Computed values

In-substituted 3C-SiC (F-43m) at a doping level of 1.8×10²¹ atoms/cm³ (3.7% of C lattice positions), neutral dopants in a periodic supercell, undoped r2SCAN lattice parameters
functional: r²SCAN
remark: not checked against measurements
direction-averaged linear strain of the lattice at zero stress: 1.352 %
linear lattice dilation per unit dopant density: 7.55 Å³
theoretical band gap change due to dopant-induced lattice strain alone: 0.026 eV

detachment of acac from SiH3 in SiH3OC(CH3)(CHC(CH3)(O))* on Ru(10-15), with both fragments remaining adsorbed, acac: acetylacetonate
functional: optB88-vdW//rev-vdW-DF2
remark: the same calculation in rev-vdW-DF2 missed its lab check; it probably has a faster way to split; only an estimate, as no saddle converged; a reactant or product has no intact minimum
ETS relative to the gas-phase reactant: -2.05 eV